Simulation summary

| formula | symmetry | case | theory | remark | result |
|---|---|---|---|---|---|
| monoclinic hafnium dioxide | P2_1/c | oxygen-site vacancy (VO), on the O site with 3 Hf neighbours at a mean 2.08 Å, net spin 1 μB at charge +1 and 0 μB at charge 0, in a metastable form at charge 0 | r²SCAN | this method missed its lab check | (+1/0) defect level above the top of the valence band 3.38 eV; (+1/0) defect level below the bottom of the conduction band 1.21 eV |
| 3C-silicon carbide | - | molybdenum replacing silicon (MoSi) | G0W0 from r²SCAN + r²SCAN relaxation energies | less sure for a partly filled d or f shell; not converged with the cell's size; not checked against measurements | (+2/+1) defect level above the top of the valence band 0.86 eV |